{"compound": "Ca2ZrO4", "space_group": "Pbam, orthorhombic", "method": "r2SCAN", "formation energy [eV/atom]": -3.5}
{"compound": "Th(PO4)I", "space_group": "P2_1/c, monoclinic", "method": "r2SCAN+rVV10", "bulk modulus [GPa]": 31}